otherwise H-passivated Si(001)-(2 × 1) surface, reaction GeH3SiH3(g) → GeH2SiH3* + H* (dissociative adsorption) at the two atoms of one dimer (bare Si and bare Si), 2.36 nm² surface cell
functional: r²SCAN+rVV10
final-state Ge–Si bond length (new bond): 2.39 Å
final-state H–Si bond length (new bond): 1.49 Å